Computed values

1. MgZnO2 (Pmc2₁) with Sn replacing 3.12% of the Zn atoms, a dopant density of 6.6×10²⁰ cm⁻³, ordered alloy, periodic array of neutral dopants, at the undoped r2SCAN lattice, site symmetry m: r2SCAN (remark: not checked against measurements) mean NN distance d_NN of Sn 2.240 Å, length of the shortest bond to tin 2.151 Å, longest Sn nearest-neighbor bond length 2.490 Å, off-centre displacement of tin 0.15 Å, average distance from the original host atom to its nearest neighbors before substitution 1.982 Å